| crystal | theory | electron barrier from the first layer into the second [eV] | hole barrier from the first layer into the second [eV] | calculated first layer's gap [eV] | calculated second layer's gap [eV] |
|---|---|---|---|---|---|
| CdSe₁₋ₓTeₓ (x = 0.875)–ZnₓCd₁₋ₓTe (x = 0.625) heterointerface (substrate: Zn₀.₆₂₅Cd₀.₃₇₅Te(110)) | HSE06 with spin–orbit coupling | 0.406 | 0.102 | 1.11 | 1.62 |
| GaAs₁₋ₓPₓ (x = 0.0625)–InₓGa₁₋ₓP (x = 0.5) heterointerface (substrate: GaAs(001)) | HSE06 with spin–orbit coupling | 0.143 | 0.443 | 1.35 | 1.94 |
| In0.125Ga0.875As0.125Sb0.875/In0.25Al0.375Ga0.375As0.25Sb0.75 on GaSb(001) | HSE06 with spin–orbit coupling | 0.183 | 0.224 | 0.404 | 0.811 |
| In₀.₃₇₅Ga₀.₆₂₅As₀.₈₁₂₅P₀.₁₈₇₅–InₓAl₁₋ₓP (x = 0.4375) heterointerface (substrate: GaAs(001)) | HSE06 with spin–orbit coupling | 0.302 | 0.836 | 1.04 | 2.18 |